First-principles data

r2SCAN gives La2CoCuC (P4/mmm) a magnetization M of 0.00 μB/atom.
r2SCAN gives MnPd3Al4 (P4/mmm) a volume scaling exponent of the magnetic moment of 1.18 and a bulk modulus of 142 GPa.
r2SCAN gives C11H16NO5P (P21) a r2SCAN band gap without spin-orbit coupling of 4.43 eV.
r2SCAN gives Y2AuO2 (I4/mmm) a bulk modulus of 93 GPa.